We ran r²SCAN on Zr2Fe3Co (R-3m) and found that its mean formation energy of a set of vacancies is 2.40 eV.
We ran r²SCAN on MnP-type palladium monosilicide and found that its mean formation energy of a set of vacancies is 0.86 eV.
We ran r²SCAN on Ta₂ReFeAl₂ (Cmcm) and found that its mean formation energy of a set of vacancies is 2.49 eV.
We ran r²SCAN on YNi2Si2 (I4/mmm) and found that its mean formation energy of a set of vacancies is 2.06 eV.
We ran r²SCAN on YMn2Ge2 (I4/mmm) and found that its mean formation energy of a set of vacancies is 1.27 eV.
When MoReIr₂ (Pmm2) is calculated with r²SCAN, the mean formation energy of a set of vacancies is 3.31 eV.
We ran r²SCAN on ScTi2Ru3 (Cmmm) and found that its mean formation energy of a set of vacancies is 2.64 eV.
We ran r²SCAN on Sc₂Fe₃Si₅ (P4/mnc) and found that its mean formation energy of a set of vacancies is 1.65 eV.
We ran r²SCAN on YNiSi₂ (Cmcm) and found that its mean formation energy of a set of vacancies is 1.80 eV.
We ran r²SCAN on Ni₁₃Si₃ (Im3̄m) and found that its mean formation energy of a set of vacancies is 1.22 eV.
We ran r²SCAN on HfZr2V2MnGe3 (Pmmn) and found that its mean formation energy of a set of vacancies is 2.49 eV.
When Zr₂Mn₃Ge (P6₃/mmc) is calculated with r²SCAN, the mean formation energy of a set of vacancies is 2.27 eV.
We ran r²SCAN on FeB-type HfSi (Pnma) and found that its mean formation energy of a set of vacancies is 2.31 eV.
We ran r²SCAN on FeNiSb₆ (C2/m) and found that its mean formation energy of a set of vacancies is 2.07 eV.
When alpha-pentatantalum trisilicide is calculated with r²SCAN, the mean formation energy of a set of vacancies is 1.76 eV.
We ran r²SCAN on ScCoSi (P6̄2m) and found that its mean formation energy of a set of vacancies is 2.08 eV.
We ran r²SCAN on Nb4CoGa (P4/mcc) and found that its mean formation energy of a set of vacancies is 2.57 eV.
When D019 WIr₃ is calculated with r²SCAN, the mean formation energy of a set of vacancies is 2.01 eV.
We ran r²SCAN on Ca4AuSb2 (I-42d) and found that its mean formation energy of a set of vacancies is 0.91 eV.
We ran r2SCAN+rVV10 on ScZrGe₂ (P2/c) and found that its mean formation energy of a set of vacancies is 2.06 eV.
When Sc₂Mg₂Zr₂Nb₄NiAl₉ (R3̄m) is calculated with r²SCAN, the mean formation energy of a set of vacancies is 1.99 eV.
We ran r²SCAN on NdCuGe (I4₁md) and found that its mean formation energy of a set of vacancies is 1.93 eV.
We ran r²SCAN on ZrMnGe (Pnma) and found that its mean formation energy of a set of vacancies is 2.29 eV.
When BaZnSi (P63/mmc) is calculated with r²SCAN, the mean formation energy of a set of vacancies is 1.71 eV.
We ran r²SCAN on Ba4NiPt3Si4 (R3) and found that its mean formation energy of a set of vacancies is 2.11 eV.
When Sc₂NbSi₂ (P4/mbm) is calculated with r²SCAN, the mean formation energy of a set of vacancies is 2.79 eV.
We ran r²SCAN on BaLaNd2Au3 (Cmcm) and found that its mean formation energy of a set of vacancies is 1.31 eV.
We ran r²SCAN on TiBe₃ (P6₃/mmc) and found that its mean formation energy of a set of vacancies is 1.90 eV.
We ran r²SCAN on Zr₃Ni (Pnma) and found that its mean formation energy of a set of vacancies is 1.37 eV.
When ScNiAl (Imma) is calculated with r²SCAN, the mean formation energy of a set of vacancies is 1.92 eV.
When LaIr2Si2 (I4/mmm) is calculated with r²SCAN, the mean formation energy of a set of vacancies is 1.95 eV.
When YNiSi (P6₃/mmc) is calculated with r²SCAN, the mean formation energy of a set of vacancies is 2.27 eV.